Ga<sub>2</sub>Sc<sub>3</sub>InN<sub>6</sub> [P1, no. 1] | hybrid DFT (HSE06) | mean bond length at the Sc site for 4-fold coordination 2.093 Å
KNa<sub>2</sub>LaCl<sub>6</sub> [R3, no. 146], substitutional lithium impurity at the sodium site (LiNa) (site 1 of 2), 1 in 6 | PET-OMat-S (machine-learned potential) | substitutional energy 0.13 eV
Mg<sub>3</sub>In<sub>2</sub>SnO<sub>8</sub> [Cm, no. 8], neutral magnesium monovacancy (VMg) (site 1 of 3), 28-atom cell | TASK | total spin moment per cell 2 μB | largest on-site spin moment 0.743 μB
ZrIBr<sub>2</sub> [Amm2, no. 38], substitutional chlorine impurity at the iodine site (ClI), 1 in 8 | optB88-vdW (remark: doubtful: it includes the strain energy of another functional's geometry) | substitutional energy -0.84 eV
(001) Sr<sub>2</sub>FeO<sub>3</sub> surface [Immm, no. 71], 12.4 Å film | DFT (PBEsol) | net magnetic moment μ 0.44 Bohr magnetons per atom
Cu2Sb2SeSTe2 [P2/m] | MACE-MPA-0+D3(BJ) (machine-learned potential) | E<sub>form</sub> -0.12 eV per atom
SiO2 [Ibam], Ga substituting for Si (site 1 of 2), 1 in 18 | r2SCAN+rVV10 | total spin moment per cell 1 μB | largest on-site spin moment 0.152 μB
Hf<sub>2</sub>Ge [I4/mcm, no. 140], substitutional gallium impurity at the germanium site (GaGe), 1 in 8 | SG4 | density of electronic states g(E) within roughly 0.4 eV on either side of the Fermi level 0.508 states/eV per atom
RbKZn2P2 [P-3m1], (11-20) surface, 8.1 Å film | HSE12 | calculated band gap E<sub>g</sub> 2.28 eV
(100) ordered SrS<sub>0.8</sub>Se<sub>0.2</sub> surface [C2/m, no. 12], 12.3 Å film | HSEsol (remark: doubtful: it includes the strain energy of another functional's geometry) | surface formation energy 1.19 J/m2
Ti<sub>2</sub>TaMo<sub>3</sub> [P3m1, no. 156] | r2SCAN+SOC (remark: doubtful: it includes the strain energy of another functional's geometry) | E<sub>form</sub> -0.09 eV per atom
Fe<sub>4</sub>CoNi<sub>3</sub>Pt<sub>4</sub> [Imm2, no. 44] | DFT (r2SCAN) | atomic volume 12.8 Å^3/atom
Mg<sub>2</sub>Ta<sub>2</sub>O<sub>7</sub> [P-1, no. 2] | hybrid DFT (HSE06) | E<sub>form</sub> -2.97 eV per atom
(100) ordered FrBr<sub>0.8</sub>I<sub>0.2</sub> surface [Immm, no. 71], 10.5 Å film | HSEsol | calculated minimum direct energy gap 4.136 eV
Ti [P6/mmm, no. 191], substitutional gallium impurity (GaTi) (11-fold site), 1 in 36 | DFT (r2SCAN) | density of electronic states g(E) within roughly 0.4 eV on either side of the Fermi level 1.035 states/eV per atom
V2Se5 [Pmmn] | DFT (LDA) (remark: doubtful: it includes the strain energy of another functional's geometry) | E<sub>form</sub> -0.24 eV per atom